Sr2ZnGeS5 (P2_1/c) was studied in r²SCAN, where its crystallographic density D_x equals 3.69 g/cm3, its energy above the lowest-energy combination of other phases equals 22 meV atom⁻¹ and its cohesive energy (E_coh) equals 4.10 eV per atom. Cr3S4 (I41/amd) was studied in r²SCAN+U, where its crystallographic density D_x equals 3.74 g/cm3, its energy above the lowest-energy combination of other phases equals 6 meV atom⁻¹ and its density of states at the Fermi energy equals 0.03 per eV per atom. Experiment gives Cr3S4 (C2/m) a density of 4.158 g/cm³ (x-ray). A (201)-oriented surface of Mg-Pd-Pt compound Mg2Pd6Pt (P4_2/mnm) was studied in r²SCAN, where its E_vac − E_F equals 4.57 eV. LaSc(BH4)6 (Fm-3) was studied in r²SCAN, where its modulus of elasticity in shear equals 16 GPa and its modulus of elasticity in tension equals 41 GPa. LaMnSiB3 (I4/mmm) was studied in r²SCAN, where its largest local moment equals 3.57 Bohr magnetons, its volume magnetization μ_0M equals 0.00 T, its magnitude of the spin polarization at the Fermi level equals 0.00 % and its magnetic energy difference ΔE = E_other − E_FM (lowest-energy other order) equals -106 meV per magnetic atom. La4AsO2 (C2/m) was studied in r²SCAN+rVV10, where its heat of formation equals -2.16 eV per atom. Within r²SCAN, SrCu2Sn2Bi4 (Cmmm) is found to have a crystallographic density D_x of 8.59 g/cm3, an energy above the lowest-energy combination of other phases of 167 meV atom⁻¹, a cohesive energy (E_coh) of 2.87 eV per atom and a density of states at the Fermi energy of 0.41 per eV per atom. Within r²SCAN, Ti9Sn2Si2C6 (P-3m1) is found to have a crystallographic density D_x of 5.31 g/cm3, a cohesive energy (E_coh) of 6.30 eV per atom and a density of states at the Fermi energy of 0.299 per eV per atom. tantalum chromium boride (Ta4Cr5B8) (I4/m) was studied in r²SCAN, where its heat of formation equals -0.49 eV per atom. AuHfTiO5 (Cmmm) was studied in r²SCAN+U, where its crystallographic density D_x equals 8.13 g/cm3. Within r²SCAN+U, copper vanadium fluoride (CuVF4) (P2_1/c) is found to have a heat of formation of -2.49 eV per atom. potassium magnesium titanium sulfide (K4MgTi3S8) (R-3m) was studied in r²SCAN, where its heat of formation equals -1.57 eV per atom. Within r²SCAN+U, copper chromium oxide (CuCr2O4) (Pnma) is found to have a heat of formation of -1.92 eV per atom. As measured, CuCr2O4 (I41/amd) has a formation enthalpy of -1293 kJ/mol (298 K). iron sulfide (Fe4S3) (P6_3) was studied in r²SCAN+rVV10, where its average volume per atom equals 17.1 A^3/atom. iron telluride (FeTe4) (P2_1/c) was studied in r²SCAN+rVV10, where its average volume per atom equals 26.5 A^3/atom. Within r²SCAN, magnesium aluminum oxide (MgAl2O4) (R3m) is found to have a r2SCAN electronic dielectric constant of 3.00. As measured, MgAl2O4 (Fd-3m) has an electronic permittivity of 2.95 (square of refractive index, labelled sodium D line). lanthanum zirconium osmium oxide (La7Zr5Os3O28) (R-3m) was studied in r²SCAN, where its crystallographic density D_x equals 6.69 g/cm3, its energy above the lowest-energy combination of other phases equals 28 meV atom⁻¹ and its cohesive energy (E_coh) equals 6.86 eV per atom. nickel palladium phosphide (Ni3PdP2) (P-62m) was studied in r²SCAN, where its bulk elastic modulus equals 197 GPa. YCu3CrTc3O12 (R-3) was studied in r²SCAN+U, where its magnetic moment per atom equals 0.15 μB/atom. tungsten cobalt boride (WCoB) (Pnma) was studied in HSE, where its bulk modulus K at the HSE06 level equals 370 GPa, its shear modulus calculated with the HSE06 hybrid functional equals 226 GPa and its HSE06 Young's modulus equals 564 GPa. Sc4B3Bi (P-6m2) was studied in r²SCAN, where its heat of formation equals -0.68 eV per atom. Within r²SCAN+U, Fe7SiO12 (Fdd2) is found to have an average volume per atom of 10.5 A^3/atom. Within r²SCAN, the Ir-Ag compound IrAg (P4/nmm) is found to have a crystallographic density D_x of 16.00 g/cm3, an energy above the lowest-energy combination of other phases of 37 meV atom⁻¹, a cohesive energy (E_coh) of 4.96 eV per atom and a density of states at the Fermi energy of 0.58 per eV per atom. potassium copper chloride (KCuCl3) (Cmcm) was studied in r²SCAN+U, where its heat of formation equals -1.34 eV per atom. Measurements on KCuCl3 (P21/c) find a formation enthalpy of -667 kJ/mol (single crystal, 298.15 K).